Computed values

Formula & Symmetry & System & Theory & Remark & Computed energy band gap [eV] & expt. \\
\hline
Sb4S3Te2Se & Pm, monoclinic & - & r²SCAN+D3(BJ) & - & 0.54 & - \\
Sn2SSe & Amm2, orthorhombic & - & r²SCAN+rVV10 & doubtful: the k-points may have missed a band edge, or a crossing of bands & 0.35 & - \\
CsNbF6 & R-3 & - & PBEsol & - & 5.59 & - \\
NiPtCo2Fe2 & Amm2, orthorhombic & - & PBEsol & - & 0.00 & - \\
zincblende AlN (110) surface & - & 4.6 Å film & HSE06@PBE & - & 2.86 & bulk AlN (zincblende, F-43m): band gap 5.4 eV (298 K) \\
ZnMgO2 (11-20) surface & R-3m, rhombohedral & 9.1 Å film & PBE0@PBE & - & 3.51 & Mg0.5Zn0.5O (alloy): band gap 4.5 eV (film, metastable solid solution) \\
ZnSn3O4 & Pmm2, orthorhombic & free-standing 2D crystal, 2 layers & r²SCAN+D3(BJ) & - & 1.40 & - \\
Y3Ag2AuMg3 & Amm2 & - & r²SCAN+rVV10 & - & 0.00 & - \\
HgGeNAs & P3m1 & (11-20) surface, 5.8 Å film & PBE & doubtful: the gap is so narrow that the bands may be crossed or inverted & 0.05 & - \\
Al2PAs & R3m & (11-20) surface, 9.9 Å film & PBE & - & 0.90 & - \\
alpha-cristobalite SiO2 (001) surface & P4_12_12, tetragonal & 8.7 Å film & HSE06@PBE & - & 5.49 & bulk SiO2 (quartz, P3121): band gap 9.3 eV (single crystal, 298 K, indirect) \\
rocksalt ScP (001) surface & - & 13.3 Å film & BLYP & - & 0.00 & bulk ScP (Fm-3m): band gap 1.1 eV \\
PdHfSi (010) surface & Pnma, orthorhombic & 7.7 Å film & PBE & - & 0.00 & - \\
FeAsS (010) surface & P2_1/c, monoclinic & 5.6 Å film & HSE06 & doubtful & 0.80 & bulk FeAsS (P21/c): band gap 0.78 eV \\
chalcopyrite MgSnAs2 & I-42d & (110) surface, 8.6 Å film & LDA & - & 0.87 & - \\
RuNiCu3 & I4mm & - & LDA & - & 0.00 & - \\